Computed values

Q: What does r2SCAN meta-GGA give for EuHBr (P4/nmm)?
A: The bulk modulus is 38 GPa.

Task: estimate the r2SCAN meta-GGA result for Li2BeSiO4 (C2221).
Answer: bulk modulus 115 GPa

Q: What does r2SCAN+rVV10 give for beta-V2O5?
A: The bulk modulus is 66 GPa.
In experiments on V2O5 (Pmmn), the bulk modulus is 50 GPa.

Task: estimate the r2SCAN+rVV10 result for Re2SiAs2 (P-4c2).
Answer: bulk modulus 223 GPa